First-principles data

Within PBE+D3(BJ), a 2D sheet of monoclinic ZrPtS<sub>2</sub>Se<sub>2</sub> (space group Pm, No. 6) (2 layers) is found to have a cleavage energy E<sub>cl</sub> of 0.52 J/m². Within r2SCAN, the (111) surface of C (space group Fd-3m) (18.6 Å film, hydrogen-capped) is found to have an electron affinity (EA) of 0.48 eV. triclinic SnGeS<sub>3</sub>Se (space group P1, No. 1) was studied in PBEsol, where its static relative permittivity equals 10.3. A neutral Si-on-Sn antisite in cubic Sn<sub>3</sub>SiC<sub>4</sub> (space group P-43m, No. 215) (32-atom cell) was studied in PBEsol, where its mean radial shift ⟨Δr⟩ of the defect's first neighbours (negative if inward) equals -0.213 Å and its largest atomic shift in the host crystal equals 0.213 Å. A Cu-on-Ni substitution (next to 8 Ni and 4 Pt) in orthorhombic Pt-Ni compound PtNi<sub>3</sub> (space group Cmmm, No. 65) (16.7% Cu) was studied in revTPSS, where its mean density of states in a window of roughly ±0.4 eV centred on E<sub>F</sub> equals 1.257 states/eV per atom, its spin polarization near E<sub>F</sub> equals -49.77 % and its largest on-site spin moment equals 0.736 Bohr magnetons. Within LDA, gamma′-Cu<sub>3</sub>Al is found to have a mean density of states in a window of roughly ±0.2 eV centred on E<sub>F</sub> of 0.330 states/eV per atom. Within PBEsol, orthorhombic Ga-Al-Bi compound GaAl<sub>2</sub>Bi<sub>3</sub> (space group Imm2, No. 44) is found to have an E<sub>form</sub> of 0.08 eV/atom. Within SCAN, the (010) surface of InI (space group Cmcm) (18.6 Å film) is found to have an IP of 4.98 eV. Within PBE, the (100) surface of ZrCoH3 (space group Cmcm) (5.3 Å film) is found to have a mean density of states in a window of roughly ±0.2 eV centred on E<sub>F</sub> of 0.447 states/eV per atom, a spin polarization near E<sub>F</sub> of 6.30 % and a largest on-site spin moment of 0.978 Bohr magnetons. Within PBE, monoclinic Al<sub>3</sub>InP<sub>2</sub>As<sub>2</sub> (space group Pm, No. 6) is found to have a mixing enthalpy with respect to R3m In<sub>2</sub>PAs and R3m Al<sub>2</sub>PAs of 25.80 meV/atom. Within PBE, orthorhombic W<sub>2</sub>MoSi<sub>6</sub> (tungsten molybdenum silicide) (space group Fmmm, No. 69) is found to have a mean density of states in a window of roughly ±0.4 eV centred on E<sub>F</sub> of 0.127 states/eV per atom. The (10-10) face of rhombohedral HfNbC<sub>2</sub> (hafnium niobium carbide) (space group R-3m, No. 166) (4.6 Å film) was studied in r2SCAN, where its vacuum work function equals 4.21 eV.